First-principles data

compound & space group & system & theory & remark & result \\
\hline
Ba3AlSb3 & Cmce & holes & r²SCAN + SOC & The undoped crystal's own electrons and holes change the coefficient by 10 μV/K or more up to 10¹⁸ per cm³ at 600 K and up to 10¹⁹ at 900 K, and the second set's often at heavier doping and lower temperature too. Those values hang on the gap, and on giving electrons and holes the same relaxation time. r2SCAN usually makes a gap too narrow. HSE06 gives these bands a gap of 0.80 eV & Seebeck coefficient at 600 K (doping 1e+18 per cm³) 582 μV/K; Seebeck coefficient at 600 K (doping 1e+19 per cm³) 426 μV/K; Seebeck coefficient at 600 K (doping 1e+20 per cm³) 239 μV/K; Seebeck coefficient at 600 K (doping 1e+21 per cm³) 76 μV/K \\
ScInO3 & R-3 & at 600 K & r2SCAN & - & cubic forces at classical thermal displacements percent of harmonic 22; four phonon percent of heat carrying phonons scattering 7; tunnelling percent of conductivity 10 \\
orthorhombic SnAl$_{4}$O$_{7}$ & Pmn2$_{1}$ & - & r2SCAN & - & calculated non-polar reference's band gap 2.21 eV \\
O3-potassium chromium disulfide & - & - & r2SCAN & - & rms displacement along one axis at 0 K (K) 0.059 Å; rms displacement along one axis at 0 K (Cr) 0.042 Å; rms displacement along one axis at 0 K (S) 0.049 Å \\